Calculated properties

r2SCAN+rVV10 run on hydroxylated α-Al₂O₃(0001) surface (15.3 bridging OH nm⁻²), reaction O-AlEt2* + H2O → O-AlEt(OH)* + C2H6 (co-reactant's ligand exchange; following O-H* + AlEt3 → O-AlEt2* + C2H6; the grafted Al is bonded to one O and one OH of the surface), 1.37 nm² cell finished: zero-point energy correction to the activation energy from the adsorbed state = -0.11 eV, zero-point correction to E_TS, with the separated reactants as the zero of energy = -0.02 eV, change in the pre-reaction adsorption energy on including ZPE = 0.09 eV, ZPE correction to the reaction energy, separated reactants → separated products = 0.11 eV
GGA-PBEsol run on La/Nb co-substituted ZrO₂ (monoclinic, P21/c) with cation fractions of 6.25% and 6.25%, respectively, clamped to the polar phase's (001) plane at +2% biaxial strain, in its own lowest orientation, one quasi-random Zr28La2Nb2O64 cell (remark: not checked against measurements) finished: direction-averaged clamped-strain static permittivity = 22.7, static permittivity normal to the film at fixed strain, with its long axis in the film's plane and its twofold axis in the film's plane = 26.2, direction-averaged optical permittivity = 5.36, minimum principal value of the static relative permittivity tensor at fixed strain = 18.5, middle principal static relative permittivity at fixed strain = 22.9, largest principal static dielectric constant at fixed strain = 26.6
r2SCAN+rVV10 run on fluorinated ZnO(101̄0) in the wurtzite structure, 11.9×10¹⁴ F/cm², reaction Zn* + F* + Hacac(g) → Zn(acac)* + HF(g) at a top Zn atom (originally bonded to 4 F and 1 O), 1.34 nm² cell (remark: not checked against measurements; the surface is metastable, as it has a lower form) finished: ΔE_rxn for the ligand-uptake step = -0.81 eV
CCSD(T)//ωB97X-D3(BJ) run on gas-phase dissociative ionization e⁻ + HNEt2 → CH3CH2NHCH2CH2⁺ (rearranged) + H + 2 e⁻, parent molecule: diethylamine finished: thermodynamic threshold (T = 0 K) = 9.08 eV
HSE06 on r2SCAN geometries run on amorphous InGaZnO4 of low density (5.24 g/cm³), Zn atom (bonded to 4 O at 1.90 to 2.30 Å), defect-free, quenched sample 6 (remark: such values missed their lab check; a learned potential made the glass) finished: C_Q(⁶⁷Zn) = 37.4 MHz
HSE run on 4H-silicon carbide (space group P6₃mc, no. 186), nearest-neighbor As_Si–N_C pair, 4H polytype, charge +1, spin 1/2, on the hexagonal site of C and the quasi-cubic site of Si, about Cs symmetry, nucleus: C with 3 Si at 1.88 to 1.91 Å and 1 As at 1.92 Å, 1.92 Å from the atom with the most spin, mean of 2 alike finished: isotropic ¹³C hyperfine coupling constant = 12.5 MHz, ¹³C anisotropic hyperfine parameter b (A∥ = a + 2b) = 4.97 MHz, site spin magnetisation (Voronoi-cell integration) = 0.050 electrons, l = 0 projected spin population in the atom's PAW sphere = 0.003 electrons, PAW-sphere p spin population of the atom = 0.019 electrons
optB88-vdW//r2SCAN+rVV10 run on bare cobalt(0001), reaction [C5H7O2]* + Hf(NMe2)4 → NMe2* + [C5H7O2]Hf(NMe2)3* (Hf(NMe2)4 = tetrakis(dimethylamido)hafnium) at a full inhibitor layer of acetylacetone (enol) (bound by Hacac → C5H7O2* + ½ H2; 2.7 per nm²), less one molecule per cell,, 1.47 nm² cell (remark: not checked against measurements) finished: reaction energy with the products still adsorbed, referenced to the separated reactants = -1.02 eV
RPBE//rev-vdW-DF2 run on reaction MoH2(EtCp)2* + O* → MoH2(EtCp)* + cyclo[C(CH2CH3)(O)CHCHCHCH]* on Mo(110) (remark: the saddle is only one stage's, and another may be higher; the barrier may be too low, as DFT didn't follow the whole path; DFT didn't follow the whole path) finished: energy barrier measured from the isolated adsorbed reactants = 2.04 eV
B2GP-PLYP-D3(BJ)//ωB97X-D3(BJ) run on F atom elimination from SiHF₂Cl upon gas-phase electron capture to leave the SiHFCl⁻ anion (remark: not checked against measurements) finished: thermodynamic threshold (T = 0 K) = 4.81 eV
ωB97X-D3(BJ) run on gaseous CH3CH2NHCH3 finished: dipole moment = 1.01 D
GGA-PBEsol run on intermetallic LuZn₁₂ (space group I4/mmm, no. 139), r2SCAN structure finished: product of bulk resistivity and electron mean free path for current along a, with constant mean free path = 18.9 ×10⁻¹⁶ Ω m², c-axis ρ₀λ figure of merit in the constant-mean-free-path approximation = 11.1 ×10⁻¹⁶ Ω m², ratio λ/⟨σ⟩ of mean free path to direction-averaged conductivity (constant λ) = 15.3 ×10⁻¹⁶ Ω m²
B2GP-PLYP-D3(BJ)//ωB97X-D3(BJ) run on the gas-phase dissociative ionization e⁻ + ZrOI2 → ZrI2⁺ + O + 2 e⁻ (remark: not checked against measurements) finished: thermodynamic threshold (T = 0 K) = 14.67 eV
ωB97M-V/SMD//B3LYP-D4 run on second transition state in the aqueous oxidation of the Si-H bond of Si(GeH3)(SiH3)(OH)-H (a cluster model of SiGe) by peracetic acid, 3 further explicit waters, etchant at 1 mol/L, multistep oxidation; at this point: 2 H transfers finished: Si(central)–H(leaving) Wiberg index = 0.88, intrinsic atomic orbital (IAO) charge on the Si center = 0.74 e, leaving H atom charge (IAO) = -0.17 e
DD-PBE0 run on interstitial O in amorphous In-Ga-Zn oxide (In:Ga:Zn = 5:1:6), at a site where it rests at charge 0 as a peroxide ion, with O bonded to Ga at 1.88 Å, Zn at 1.98 Å, and O bonded to Zn at 1.98 Å, Zn at 2.01 Å (remark: a learned potential made the glass; not checked against measurements, and a related check on crystals missed; a single hole may be bound too weakly; one site in one model; includes a lasting rearrangement of the glass) finished: effective correlation energy U = -0.94 eV
transition-state theory on ωB97M-V//r2SCAN+rVV10 run on hydroxylated monoclinic ZrO2(-111), with 4.5 bridging OH per nm², reaction O-H* + Ru(tmm)(CO)3 → O-Ru(CO)3(tmm·H)* (Ru(tmm)(CO)3 = tricarbonyl(trimethylenemethane)ruthenium), 1.33 nm² cell, gas at 10 Pa (remark: r2SCAN+rVV10 missed its lab check on sticking probabilities; a lower path may exist; the product can fall back, so it assumes a further step that takes 1 s; with estimated vibrations) finished: log10 of the net rate per site in s⁻¹ at 150 °C, ignoring competing reactions = -7.9, log10 of the net rate per site in s⁻¹ at 250 °C, ignoring competing reactions = -9.0, log10 of the net rate per site in s⁻¹ at 350 °C, ignoring competing reactions = -9.7, log10 of the net rate per site in s⁻¹ at 450 °C, ignoring competing reactions = -10.2
ωB97M-V//r2SCAN+rVV10 run on (101̄4)-oriented MnCl₂ surface, reaction Mn(NH3)* + NH3(g) → Mn(NH3)2* at a top Mn atom (originally bonded to 5 Cl), 1.58 nm² cell (remark: not checked against measurements) finished: ΔE_rxn for the ligand-uptake step = -0.71 eV
r2SCAN molecular dynamics run on bare Pt(111) slab, one impact of a neutral 14.3 eV Xe atom, incident at 45° from the normal, on a line that passes 1.31 Å from Pt at the top and 1.61 Å from Pt at the top, slab at 0 K, depths below the host's highest atom, negative above it (remark: one trajectory, not a mean) finished: E_k(projectile) at t = 1.3 fs = 14.37 eV, E_k(projectile) at t = 16.5 fs = 14.41 eV, E_k(projectile) at t = 30.6 fs = 14.42 eV, E_k(projectile) at t = 44.7 fs = 14.29 eV, E_k(projectile) at t = 59 fs = 13.63 eV, E_k(projectile) at t = 73.9 fs = 11.93 eV
HSE run on ordered In₀.₇₅Al₀.₂₅As (space group P4̄3m, no. 215), P_In, an ordered alloy, with the pure elements as reservoirs (remark: not checked against measurements) finished: formation energy ΔE_f with the Fermi level at the center of the bandgap = 2.07 eV, most stable charge state with the Fermi level at midgap = 2 e, ΔE_f(q = +2) with the Fermi energy at the VBM = 1.04 eV, ΔE_f(q = +1) with the Fermi energy at the VBM = 1.74 eV, ΔE_f(q = 0) with the Fermi energy at the VBM = 2.69 eV
ωB97M-V//ωB97X-D3(BJ) run on gas-phase dissociation AlH2(NHtBu)⁺ → AlH2⁺ + NHtBu (remark: not checked against measurements) finished: dissociation energy (T = 0 K) = 3.07 eV
RPBE run on C (carbon) (space group Fd3̄m, no. 227), in shear on (110) along [1-10], other stresses relaxed (remark: not checked against measurements; another distortion may set in much earlier) finished: shear strain (engineering) at peak stress = 42 %
ωB97M-V without VV10//ωB97X-D3(BJ) run on gaseous MoEtCl3, name: trichloro(ethyl)molybdenum (remark: not checked against measurements) finished: electronic contribution to the mean static polarizability = 16.8 Å3
ωB97M-V/SMD//B3LYP-D4 run on first transition state in the aqueous cleavage of the Si-Si bond of SiH2(OH)-SiH2SiH3 (a cluster model of silicon) by F⁻, 3 further explicit waters, etchant at 1 mol/L, associative path; at this point: Si-F forms finished: Wiberg bond index of the Si–Si bond to the leaving group = 0.94, intrinsic atomic orbital (IAO) charge on the Si center = 0.90 e, leaving Si atom charge (IAO) = 0.15 e, WBI of the forming Si–F bond = 0.13
r2SCAN-D4//ωB97X-D3(BJ) run on the gas-phase dissociative ionization e⁻ + AlCl2 → AlCl + Cl⁺ + 2 e⁻ (remark: not checked against measurements) finished: thermodynamic threshold (T = 0 K) = 16.36 eV
HSE run on a Ga vacancy near the interface of Al2O3 on GaN(0001), 3.4 Å into the GaN from interface 1, the Ga face, (0001), of GaN against Al2O3, at a site bonded to 4 N (remark: one site in one model; this method missed its lab check) finished: Hubbard U of the defect level, U_eff, with q = -1 as the middle charge state = 0.26 eV
PBEsol ΔSCF on r2SCAN+rVV10 geometries run on bare RuAl(110), O atom (bonded to C; one of 2 alike) of intact adsorbed Cr(CO)6, coverage 1.00 per nm² (remark: its lab check passed, but had no case like this; at best metastable, as a reacted form is lower; a charge-transfer final state, so the main line may lie higher) finished: BE(O 1s) relative to the Fermi edge with single-line experimental calibration = 532.07 eV
r²SCAN run on copper on the Al sublattice at the Σ3 (112)[11̄0] symmetric tilt grain boundary in NiAl with the CsCl structure, 2.49 solute atoms per nm² finished: minimum Cu-Al distance = 2.44 Å, minimum Cu-Ni distance = 2.47 Å, additional expansion perpendicular to the boundary plane vs. the clean boundary = -0.04 Å
PBEsol + Landauer transport run on the C11b MoSi2(110) / one sheet of h-BN / C11b MoSi2(110) junction, listed from the bottom up, matched at 1:3:1 surface cells, strained by up to 2.2%, close-packed rows parallel, taking the sheet's zigzag rows (remark: the same calculation in r2SCAN missed its lab check on sharp joins of pure metals; an idealized interface; sensitive to the cell, as the crystal has few channels) finished: Sharvin-corrected specific resistance = 17.6 fΩ m², average electron reflection coefficient = 68.4 %, Landauer conductance per unit area = 0.03898 ×10¹⁵ S/m²
r2SCAN-D4//ωB97X-D3(BJ) run on gas-phase dissociative ionization e⁻ + HfCl2(NMe2) → HfCl2⁺ + NMe2 + 2 e⁻ (remark: not checked against measurements) finished: thermodynamic threshold (T = 0 K) = 11.50 eV
scalar-relativistic MP2 run on an isolated pair of neutral Co and Ru atoms, lowest electronic state found, relative to the separate atoms (remark: not checked against measurements; less sure, as one determinant describes the pair poorly) finished: E_int at R = 0.9 Å = 175.7 eV, E_int at R = 1 Å = 102.6 eV, E_int at R = 2 Å = -1.342 eV
r²SCAN run on Ir (iridium) (space group Fm3̄m, no. 225), under a constant hydrostatic pressure of 4 GPa, in tension along [111], other stresses relaxed, stress and strain counted from the hydrostatic state (remark: past the first instability in r2SCAN) finished: min. Ir-Ir distance at max. stress (neighbors defined at zero strain) = 2.64 Å, maximum Ir-Ir distance at maximum stress among pairs that are neighbors at zero strain = 3.01 Å
GGA-PBEsol run on rutile TiO₂/ZrO₂ (100) superlattice, 1 and 3 cation planes in turn, stress-free, space group P2, the ideal rutile cell's axes (remark: not checked against measurements; the cell is polar, so this may be a frozen ferroelectric's response; undoped rutile TiO2 comes out much too soft) finished: polarization estimated from nominal ionic charges = 14.1 μC cm⁻²
ωB97M-V//ωB97X-D3(BJ) run on F atom elimination from TiF₂ upon gas-phase electron capture to leave the TiF⁻ anion (remark: not checked against measurements) finished: thermodynamic threshold (T = 0 K) = 5.43 eV